crystal & theory & density of states within about 0.4 eV of the Fermi level [states/eV per atom] \\
\hline
Bi2Te3-type In2Te3 & PBE+D3(BJ) & 0.342 \\